Compound, Method, Remark, Separation energy [J m⁻²]
the Σ83 (735)[11-2] symmetric tilt grain boundary in rock-salt ZrN, RPBE, not checked against measurements, 2.18